[GGA-PBEsol] CdMnTe2 (space group Cmmm): largest spin moment on one atom = 4.412 μB
[GGA-PBE] AlInO₃ (space group R32), -2.4% biaxial strain in the (10-10) plane: lattice constant c = 13.44 Å, density = 5.942 g/cm³, mean distance to the nearest neighbour = 1.960 Å, shortest distance from Al to its first shell of neighbours = 1.897 Å, longest distance from Al to its first shell of neighbours = 2.008 Å, strain normal to the (10-10) plane = 2.099 %
[GGA-PBE] InBC (space group P-6m2): density of states within about 0.2 eV of the Fermi level = 0.255 states/eV per atom, mean Fermi velocity = 7.161 10⁵ m/s
[rigid-ion Morse (force field)] cubic BaO₃Ti, +1% uniaxial strain along [001]: energy relative to the unstrained cell = 0.512 meV/atom, uniaxial stress, positive in tension = 1.269 GPa
[GGA-PBEsol] Li4TiO4 (space group Cmcm), +6.75% shear strain between [001] and [010]: energy relative to the unstrained cell = 6.613 meV/atom, shear stress = 3.176 GPa
[GGA-PBEsol] LaNbO₄ (space group I4₁/a), +2% biaxial strain in the (001) plane, other dimensions held (remark: doubtful): hole mass (harmonic mean over directions) = 2.376 m_e
[GGA-PBEsol] FePt2Ni (space group P4/mmm), +2% biaxial strain in the (110) plane: volume = 13.5 Å³ per atom
[DFT-LDA] SSe₂Sn₄Te (space group Pmmm): lowest optical phonon at the zone centre (negative if imaginary) = -85.87 cm⁻¹
[DFT-LDA] C₂GeSi₃ (space group Cm) (remark: doubtful: it includes the strain energy of another functional's geometry): formation energy = 0.20 eV per atom
[r²SCAN] Cd₂MgO₄Zn (space group P3m1): mean electron effective mass = 0.17 electron masses
[GGA-PBE] AlAs₃BGa (space group P3m1), -0.8% biaxial strain in the (0001) plane: strain normal to the (0001) plane = 0.320 %
[GGA-PBE] Ta3SbO10 (space group Pm): mean distance from the Sb site to its 6 nearest neighbours = 2.001 Å
[GGA-PBE] Al₃Ga₃N₅P (space group P3m1), +0.5% uniaxial strain along [1-100]: mean transverse strain = -0.116 %
[GGA-PBEsol] FeNi₃ (space group I4/mmm): density of states within about 0.2 eV of the Fermi level = 0.990 states/eV per atom, mean Fermi velocity = 2.407 10⁵ m/s, spin polarisation near the Fermi level = -67.21 %, largest spin moment on one atom = 2.744 μB [measured: Fe0.25Ni0.75 (Pm-3m): ordered moment 3.1 μB (single crystal, for Fe, 300 K, atomically ordered, neutron scattering)]
[r²SCAN] NaLiO (space group P63/mmc): calculated band gap = 3.55 eV
[WC] AgO₃Ta (space group Pm3̄m): formation energy = 0.39 eV per atom